Calculated properties

Cu₁₅TiMo₈O₃₂ [#1] by r2SCAN meta-GGA => mass density 4.96 g cm⁻³, decomposition energy (negative if stable) 98 meV per atom, E_coh 4.99 eV/atom
Lu₇Nb₈CrC₁₆ [#2] by r2SCAN meta-GGA => mass density 9.35 g cm⁻³, decomposition energy (negative if stable) 34 meV per atom, E_coh 7.07 eV/atom, N(EF) 0.14 per eV per atom
Pt15AlSi24 [P3m1] by r2SCAN meta-GGA => mass density 9.41 g cm⁻³, decomposition energy (negative if stable) 62 meV per atom, E_coh 5.50 eV/atom, N(EF) 0.23 per eV per atom
Ac6NpO12 [R-3] by r2SCAN meta-GGA => mass density 8.58 g cm⁻³, decomposition energy (negative if stable) -67 meV per atom, E_coh 6.75 eV/atom
Sc5SbTe4 [R-3m] by r2SCAN+rVV10 => mass density 5.62 g cm⁻³, decomposition energy (negative if stable) -2 meV per atom, E_coh 4.72 eV/atom, N(EF) 0.60 per eV per atom
Pd8Pt7TaF48 [P-1] by r2SCAN0 => mass density 6.43 g cm⁻³, decomposition energy (negative if stable) 19 meV per atom
LiGaCl₄ [#14] by r2SCAN meta-GGA => mass density 2.44 g cm⁻³, decomposition energy (negative if stable) -43 meV per atom, E_coh 3.21 eV/atom
Zr₂MoIn [#123] by r2SCAN meta-GGA => mass density 7.98 g cm⁻³, decomposition energy (negative if stable) 9 meV per atom, E_coh 5.13 eV/atom, N(EF) 0.55 per eV per atom
GdFe₄B [#191] by r2SCAN meta-GGA => mass density 8.18 g cm⁻³, decomposition energy (negative if stable) -7 meV per atom, E_coh 4.97 eV/atom, N(EF) 0.39 per eV per atom
AcGaO₃ [#221] by r2SCAN+rVV10 => mass density 9.42 g cm⁻³, decomposition energy (negative if stable) -85 meV per atom, E_coh 6.13 eV/atom
Ho3CBi [Pm-3m] by r2SCAN+rVV10 => mass density 10.43 g cm⁻³, decomposition energy (negative if stable) 7 meV per atom, N(EF) 0.54 per eV per atom
DyAgTe₂ [#113] by r2SCAN+rVV10 => mass density 7.52 g cm⁻³, decomposition energy (negative if stable) -1 meV per atom; vs observed: density 7.5 g/cm³ (tetragonal, AgGdTe2 type, X-ray)
AgCuZnSnTe₄ [#82] by r2SCAN+rVV10 => mass density 6.03 g cm⁻³, decomposition energy (negative if stable) 26 meV per atom, E_coh 3.04 eV/atom
V4SiC2 [P63/mmc] by r2SCAN meta-GGA => mass density 5.47 g cm⁻³, decomposition energy (negative if stable) 141 meV per atom, E_coh 6.04 eV/atom, N(EF) 0.66 per eV per atom
Ba₃Er₂O₅Te [#123] by r2SCAN meta-GGA => mass density 6.96 g cm⁻³, decomposition energy (negative if stable) 7 meV per atom
Ba₂Ir₃O₈ [#12] by r2SCAN meta-GGA => mass density 8.27 g cm⁻³, decomposition energy (negative if stable) 42 meV per atom, E_coh 5.29 eV/atom
MgGa₂SiN₄ [#31] by r2SCAN meta-GGA => mass density 4.68 g cm⁻³, decomposition energy (negative if stable) 6 meV per atom, E_coh 4.89 eV/atom
Gd7LuV8F48 [Fm-3m] by r2SCAN+U => mass density 3.78 g cm⁻³, decomposition energy (negative if stable) 68 meV per atom
Ga₃AsTeSe₂ [#8] by r2SCAN+rVV10 => mass density 5.34 g cm⁻³, decomposition energy (negative if stable) 42 meV per atom, E_coh 3.38 eV/atom
AuO [#12] by r2SCAN meta-GGA => mass density 11.09 g cm⁻³, decomposition energy (negative if stable) 40 meV per atom, E_coh 3.21 eV/atom
ZrTi₂O₆ [#1] by r2SCAN meta-GGA => mass density 4.79 g cm⁻³, decomposition energy (negative if stable) 32 meV per atom, E_coh 7.00 eV/atom; vs observed: ZrTi2O6 (srilankite, Pbcn): density 4.77 g/cm³
SiTe₃ [#62] by r2SCAN+rVV10 => mass density 5.09 g cm⁻³, decomposition energy (negative if stable) 74 meV per atom, E_coh 3.05 eV/atom
Sc6N5 [C2/m] by DFT-LDA => mass density 4.29 g cm⁻³, decomposition energy (negative if stable) -22 meV per atom, N(EF) 0.20 per eV per atom
CaMg₃Si₄O₁₂ [#5] by r2SCAN meta-GGA => mass density 3.20 g cm⁻³, decomposition energy (negative if stable) 16 meV per atom, E_coh 6.11 eV/atom